amorphous In-Zn-O with In:Zn = 1:3, O atom (bonded to 4 Zn at 1.93 to 2.01 Å), defect-free quenched configuration #5; r2SCAN meta-GGA (remark: such values missed their lab check; a learned potential made the glass); ¹⁷O quadrupolar coupling constant C_Q: -1.15 MHz; asymmetry η_Q of the quadrupole coupling tensor: 0.85
elemental silicon-I, complex of substitutional sulfur and substitutional tin, q = +1, S = 1/2, approximately C_3v symmetry; r2SCAN on HSE06 geometries (remark: probably depends on the cell's size); sum of S atomic spin populations: 0.04 electrons; sum of Si atomic spin populations: 0.90 electrons; sum of Sn atomic spin populations: 0.06 electrons
gas-phase reaction Hf(CH3O)2(NH2)2 + NH3 → Hf(CH3O)(NH2)3 + CH3OH; ωB97M-V//ωB97X-D3(BJ); transmission coefficient κ (Eckart tunneling, highest TS, 100 °C): 1; transmission coefficient κ (Eckart tunneling, highest TS, 200 °C): 1; transmission coefficient κ (Eckart tunneling, highest TS, 300 °C): 1; transmission coefficient κ (Eckart tunneling, highest TS, 400 °C): 1
CH2NCH adsorbed on silicon-terminated IrSi(011) (lattice axes b < a < c) with a precoverage of 7.6 Si per nm², lateral cell area: 1.57 nm²; rev-vdW-DF2; q_ads (Bader): -1.45 e; Δφ on adsorption: -0.49 eV; highest harmonic vibrational frequency of the adsorbate: 3129 1/cm
amorphous In-Ga-Zn oxide (In:Ga:Zn = 3:2:1), O atom (bonded to 2 In and 1 Zn; to 3 In and 1 Zn without the defect; 2.79 Å from the defect) at an O vacancy (charge +2; the missing O was bonded to 2 In and 1 Ga; nearest metals Ga at 2.3 Å, In at 2.5 Å, In at 2.6 Å, Zn at 2.9 Å and In at 3.1 Å); HSE06 on r2SCAN geometries (remark: such values missed their lab check; a learned potential made the glass); ¹⁷O quadrupolar coupling constant C_Q: 3.17 MHz
cubic ZnS:Cl (F-43m) with Cl_S on 3.12% of S sites, 8.0×10²⁰ cm⁻³, neutral dopants on a regular lattice, r2SCAN cell of the dopant-free crystal, SOC off; r2SCAN meta-GGA (remark: not checked against measurements); Ω_cell × rms electron–dopant matrix element M_kk′ for k and k′ 0.58 Å⁻¹ apart at 1.17 eV from the band edge: 39 eV Å³
amorphous In-Ga-Zn-O (In:Ga:Zn = 5:1:6), O atom (bonded to 2 In, 1 Ga and 1 Zn; 3.32 Å from the defect) at an O vacancy holding two H (charge +2; as one H on metal and a hydroxyl; the missing O was bonded to 2 In and 1 Ga; nearest metals Ga at 1.8 Å, In at 2.3 Å, In at 2.4 Å, Zn at 3.4 Å and Zn at 3.7 Å); r2SCAN meta-GGA (remark: not checked against measurements; a learned potential made the glass; without the cell's charged background, about 0.2 eV higher per unit of positive charge; with the core hole its sign may differ); O 1s XPS binding energy shift (initial-state approximation) referenced to the mean of all O sites in the defect-free film: -0.20 eV; ΔE_B(O 1s, initial state) with respect to the same site in the defect-free cell: -0.40 eV
the gas-phase oxidative addition Ir(acac)(cod) + CH3OH → IrH(CH3O)(acac)(cod), acac: acetylacetonate, cod: 1,5-cyclooctadiene; ωB97X-D3(BJ) (remark: a species has a lower, rearranged form); Δ_rS(298 K, 1 bar): -164.9 J/(mol K); ΣZPE(products) − ΣZPE(reactants): 3.5 kJ/mol